First-principles data

Y$_4$N$_2$Te$_3$ (010) (#12), 4.0 Å film | HLE16 | IP 6.56 eV
InAl2N3 (Imm2), (010) surface, 14.6 Å film | HSE | IP 6.48 eV
ordered ZnS$_{0.25}$Se$_{0.75}$ (11-20) (#156), 5.9 Å film | r²SCAN | IP 6.24 eV
Cd$_2$MgS$_3$ (010) (#36), 7.1 Å film | optPBE-vdW | IP 6.31 eV
TiLaO$_3$ (001) (#12), 11.7 Å film | OFR2 | IP 2.70 eV
alpha-VNaO$_3$ (110), 13.8 Å film | WC | IP 6.74 eV
MnTlSbI$_6$ (11-20) (#149), 3.8 Å film | HSE | IP 6.40 eV
InZnRbAs$_2$ (100) (#12), 6.7 Å film | GGA-PBEsol | IP 3.51 eV
Si$_3$CGe$_2$ (11-20) (#156), 3.6 Å film | rev-vdW-DF2 | IP 5.01 eV
ordered In$_{0.6}$Ga$_{0.4}$Sb (100) (#119), 4.5 Å film | GGA-PBEsol | IP 4.76 eV
Bi$_2$AgS$_3$F (010) (#11), 3.9 Å film | HSEsol+SOC | IP 6.15 eV
ordered AlP$_{0.25}$As$_{0.5}$Sb$_{0.25}$ (100) (#121), 5.7 Å film | SG4 | IP 5.22 eV
AlIn$_2$PAs$_2$ (100) (#119), 6.2 Å film | TPSS | IP 5.10 eV
CdBr$_2$ (#166), freestanding sheet, 2 layers | r²SCAN+rVV10 | IP 7.56 eV
ScAlN2 (P4/nmm), (101) surface, 11.5 Å film | HSE | IP 3.34 eV
TaBa$_2$RbO$_5$ (100) (#71), 8.1 Å film | GGA-PBEsol | IP 3.53 eV
Zn$_2$MgP$_2$ (11-20) (#164), 9.8 Å film | WC | IP 4.62 eV
RaAs2O6 (P-31m), (11-20) surface, 9.9 Å film | rMS-RPBEl | IP 6.61 eV
Ac$_2$SiBr$_2$ (#164), freestanding sheet, 3 layers | N12 | IP 4.51 eV
Hf2N2Se (Immm), (100) surface, 12.4 Å film | HISS | IP 4.47 eV
CrSCl (#59), freestanding sheet, 1 layer | r²SCAN | IP 6.91 eV
NaKRbSb (10-10) (#164), 14.6 Å film | GGA-PBEsol | IP 1.68 eV
GaCs$_3$F$_6$ (11-20) (#148), 10.1 Å film | DFT-LDA (remark: doubtful: the cells may differ in a second way, such as a distortion that only some of them made, so their differences needn't come from the stated change) | IP 7.25 eV
Na$_3$Ba$_3$As$_2$Bi (10-10) (#189), 7.1 Å film | r²SCAN | IP 2.23 eV